IrRhZnSn, (110) film, about 9 Å thick by GGA-PBEsol -> workfunction 4.92 eV
Sr5Ca2 [C2/m], substitutional hafnium on the calcium site (Hf_Ca), site fraction 1/8 by r2SCAN-L -> electronic DOS in a window of about ±0.4 eV centered on the Fermi energy 1.387 states/eV per atom
Cu3Al4 [R3m], (11-20) face, 5.5 Å thick film by GGA-PBEsol (remark: doubtful: the cells may differ in a second way, such as a distortion that only some of them made, so their differences needn't come from the stated change) -> workfunction 4.27 eV
Hg6S2Se3Te [P-4m2], neutral sulfur-site vacancy (V_S), 24 atoms per supercell by GW (G0W0 from r2SCAN) -> computed widest gap in the density of states around E_F 0.836 eV, computed gap between the highest occupied and lowest unoccupied levels 0.836 eV
Fe2CoNi3 [Cmmm] by r2SCAN meta-GGA -> a 3.501 Å, cell length b 10.62 Å, length of lattice vector c 3.553 Å, mass density 8.714 g cm⁻³, mean NN distance 2.466 Å, shortest interatomic distance d_min 2.451 Å
Ca2Bi2SbPO8 [Cm] by r2SCAN meta-GGA (remark: doubtful) -> directionally averaged hole effective mass (harmonic mean) 2.900 mₑ
Sr7Au3 [P63mc], Ba substituting for Sr (site 1 of 3), 3.57% Ba by HSEsol -> electronic DOS in a window of about ±0.4 eV centered on the Fermi energy 0.650 states/eV per atom
MnCo2Ge [Fm-3m], substitutional platinum on the germanium site (Pt_Ge), site fraction 1/8 by PBEsol+DMFT -> maximum PM-phase persistent d-shell moment 3.459 μ_B, maximum equal-time d-shell moment 3.631 μ_B
Au2AsPO8 [C2] by r2SCAN+D3(BJ) -> computed band gap 2.26 eV
Hf6TiC5N2 [Cm], neutral hafnium-site vacancy (V_Hf) (site 4 of 6), 42-atom simulation cell, with respect to the elemental phases by PET-MAD-S 1.6 (machine-learned potential) -> formation enthalpy 8.32 eV
Mg5Sc4 [I4/mmm], (100) face, 9.4 Å thick film by r2SCAN meta-GGA -> mean NN distance 3.049 Å, extent of the slab's atomic coordinates along the surface normal 7.765 Å, shortest interatomic distance d_min 3.001 Å
Ir5Au [P2/m] by WC -> computed band gap 0.00 eV
Co3Tl2O8 [C2/m] by r2SCAN meta-GGA -> average distance d_avg from Tl to the 6 nearest atoms 2.284 Å
Ca8BiSbTe4Br2 [C222] by WC -> cell volume per atom 30.9 Å³/atom
Na2MgAlF7 [Imma], neutral F vacancy (next to 1 Al and 1 Mg), 44-atom cell, from the pure elements by SevenNet-l3i5 (machine-learned potential) -> formation enthalpy 5.50 eV
TiIrZnGa [F-43m], (110) face, 12.9 Å thick film by WC -> workfunction 4.51 eV